Simulation summary

| compound | system | functional | remark | log10 of the Eyring rate per bond in s⁻¹ (80 °C, in pure water) | log10 of the Eyring rate per bond in s⁻¹ (160 °C, in pure water) |
|---|---|---|---|---|---|
| the aqueous cleavage of the Si-O bond of SiF3-OSiH3 (a cluster model of SiO2) by water | 3 further explicit waters, in pure water, associative path | ωB97M-V/C-PCM//B3LYP-D4 | this method missed its lab check; the change with temperature is unreliable | 6.6 | 6.6 |